| Crystal | Functional | Remark | Activation enthalpy at 298 K (one step) [kJ/mol] |
|---|---|---|---|
| the gas-phase reaction Be(NEtMe)2 → BeH(NEtMe) + MeN=CHMe | CCSD(T)//PBE0-D3(BJ) | not checked against measurements; the saddle lies below the separated products | 159.1 |